DFT results

Formula; Space group; Case; Functional; Remark; Result
Ta5Ru; No. 65; -; DFT (PBEsol); -; volume per atom 16.8 Å³/atom
Hf3Pt; Pm-3n; -; LAK; -; volume per atom 20.1 Å³/atom
Ba3SrZn3H14; No. 157; -; hybrid DFT (HSE06); -; calculated band gap 2.01 eV
Sr10N4SeS3; No. 1; biaxial ε∥ = -1%, (010) plane; DFT (PBEsol); -; volume per atom 24.3 Å³/atom
PdPtNi4B2; No. 38; biaxial ε∥ = -0.8%, (001) plane; r²SCAN+rVV10; -; volume per atom 10.2 Å³/atom
C4H8N12O6; P21/c; -; MACE-MPA-0+D3(BJ) (machine-learned potential); doubtful: it relaxed to a cell whose proportions differ from the given one's by over 8%; formation energy from the elements -0.28 eV atom⁻¹
Mn2Rh3Bi; No. 164; -; DFT (PBEsol); -; formation energy from the elements -0.04 eV atom⁻¹
CaScSeS; No. 160; -; RPA@r²SCAN; -; formation energy from the elements -2.09 eV atom⁻¹
Ti4GaC3; P63/mmc; +2% biaxial strain in the (0001) plane; GFN1-xTB (tight binding); -; "E(ε) − E(0) 9.359 meV per atom; ⟨σ∥⟩ (tension positive) 5.881 GPa"
Sn2Ge5Te7; No. 166; -; PET-OMAD-S (machine-learned potential); without LO-TO splitting; top zone-centre optical mode 159 1/cm
Pt5Se6Te4; No. 164; -; hybrid DFT (HSE06); -; calculated band gap 0.00 eV
Mo2Au; No. 139; cell parameters taken from Ta2Au; DFT (PBEsol); -; calculated band gap 0.00 eV